Co1 Lu1 O2 in R-3m; r2SCAN+U shifted to the HSE06 gap; calculated optical absorption onset relative to E_g: 0.00 eV; E_onset (direct absorption, α = 10/μm): 2.48 eV; ideal solar conversion efficiency of a 0.5 micron thick PV cell without phonon-assisted absorption: 23.3 %
Sn1 Te5 Y6 in C2/m; r2SCAN+rVV10; E_f: -1.50 eV/atom
Au6 Ca2 In1 in P-3m1; r2SCAN; calculated energy gap: 0.00 eV
Al1 Au2 Ga3 in P-4m2; r2SCAN; spectral width of the indefinite-permittivity range: 0.00 eV; absorptive part ε_2 of the interband dielectric function averaged from 800 to 2500 nm: 26
Nb3 Ta1 Ti1 in C2/m; r2SCAN; real part of the dielectric function at 633 nm: -4.4; ε″(633 nm): 13
VO in Pmmn; r2SCAN+U; 11 component of the elastic stiffness tensor in Voigt notation: 377 GPa; 12 component of the elastic stiffness tensor in Voigt notation: 49.4 GPa; 13 component of the elastic stiffness tensor in Voigt notation: 178 GPa; 22 component of the elastic stiffness tensor in Voigt notation: 418 GPa; 23 component of the elastic stiffness tensor in Voigt notation: 46.1 GPa; 33 component of the elastic stiffness tensor in Voigt notation: 288 GPa
Mg2MnTe3 in Cc; r2SCAN+rVV10; net spin moment: 0.00 μ_B/atom
C8H6CrO4 in P-1; r2SCAN+rVV10; electron effective mass m*: 24.00 mₑ
Zr3AlC2 MAX phase in P63/mmc; r2SCAN (remark: metallic, and in good metals electrons carry most of the heat); electronic part of the thermal conductivity at 300 K derived from the electrical resistivity via the W–F law: 23 W/(m·K); bulk/shear modulus ratio: 1.33; longitudinal sound velocity: 7.33 km/s; S-wave velocity V_S: 4.49 km/s; average speed of sound: 4.96 km/s; Θ_D: 586 K; lower limit of lattice thermal conductivity: 1.4 W/(m·K)
F8 Na1 Rb2 U1 in I-4m2; r2SCAN+U; magnitude of the spin contribution to the uranium magnetic moment in the presence of SOC: 0.77 Bohr magnetons; total spin magnetization with SOC: 0.90 μB per formula unit
Rh3 Sb2 Sr1 in C2/m; r2SCAN; DOS(E_F): 0.50 per eV per atom
Co1 F4 Rb2 in I4/mmm; r2SCAN+U; shear modulus: 20.3 GPa; Young modulus: 53.3 GPa; Poisson's ratio ν: 0.31; density ρ: 4.33 g/cc; bulk modulus −V(∂P/∂V): 47.2 GPa; universal elastic anisotropy (A_U): 0.87